formula & space group & case & functional & remark & result \\
\hline
Zr & P63/mmc & under (10-10)[-12-10] shear, all other stress components relaxed & RPBE & - & shear stress (true) at 1.4% applied shear strain 0.51 GPa; shear stress (true) at 3.5% applied shear strain 1.33 GPa; shear stress (true) at 5.2% applied shear strain 1.92 GPa; shear stress (true) at 6.1% applied shear strain 2.15 GPa; shear stress (true) at 7% applied shear strain 2.33 GPa; shear stress (true) at 7.8% applied shear strain 2.38 GPa \\
molybdenum silicide MoSi2 & P6222 & C40-type, sheared along [01-10] on the (0001) plane, remaining stresses relaxed to zero & DFT-PBEsol & treated as a metal, though r2SCAN gives it a small gap & shear stress (true) at 21% applied shear strain 25.1 GPa; shear stress (true) at 24.5% applied shear strain 24.2 GPa \\
magnesium fluoride MgF2 & P42/mnm & rutile type, shear system (010)[001], other stress components held at zero & DFT (r2SCAN) & - & shear stress (true) at 21% applied shear strain 10.7 GPa; shear stress (true) at 24.5% applied shear strain 11.9 GPa; shear stress (true) at 28% applied shear strain 12.8 GPa; shear stress (true) at 31.5% applied shear strain 13.6 GPa; shear stress (true) at 35% applied shear strain 14.0 GPa; shear stress (true) at 37.1% applied shear strain 14.1 GPa \\
barium titanium oxide BaTiO3 & P4mm & tetragonal perovskite, (010)[101] shear, other stresses relaxed & RPBE & in r2SCAN the structure is unstable, or nearly so, even before it's strained; the structure may change to another form before the highest stress & shear stress (true) at 17.5% applied shear strain 5.43 GPa; shear stress (true) at 21% applied shear strain 6.09 GPa; shear stress (true) at 24.5% applied shear strain 6.66 GPa; shear stress (true) at 28% applied shear strain 7.15 GPa; shear stress (true) at 31.5% applied shear strain 7.50 GPa; shear stress (true) at 35% applied shear strain 7.69 GPa \\